First-principles data

* aqueous conversion of [CuI2(H2O)3] (square pyramidal, doublet) to [CuI2(H2O)2] (square planar, doublet), H₂O(l) used to balance the equation: r2SCAN-D4/SMD//B3LYP-D4 with no outer waters (remark: not checked against measurements) standard Gibbs energy change at 25 °C 2.5 kJ/mol
* aqueous conversion of [WF(OH)5]²⁻ (octahedral, triplet) to [WO2F(OH)]²⁻ (square planar, singlet), H₂O(l) used to balance the equation: LC-ωPBE-D3(BJ)/SMD//B3LYP-D4 with no outer waters (remark: not checked against measurements) standard Gibbs energy change at 25 °C 45.4 kJ/mol
* aqueous conversion of [MnBr(H2O)5]⁺ (octahedral, sextet) to [MnBr(H2O)4]⁺ (trigonal bipyramidal, sextet), H₂O(l) used to balance the equation: LC-ωPBE-D3(BJ)/SMD//B3LYP-D4 with no outer waters (remark: not checked against measurements) standard Gibbs energy change at 25 °C 7.5 kJ/mol
* aqueous conversion of [V(C6H4O2)(H2O)4]⁺ (octahedral, triplet, ligand bound by 2 phenolic O) to [V(C6H5O2)(OH)(H2O)3]⁺ (octahedral, triplet, ligand bound by 1 phenolic O and 1 phenolic OH, protonated at coordinated phenolic O), balanced by liquid water; ligand, in any protonation state: catecholate: ωB97M-V/SMD//B3LYP-D4 with no outer waters (remark: not checked against measurements) standard Gibbs energy change at 25 °C 11.8 kJ/mol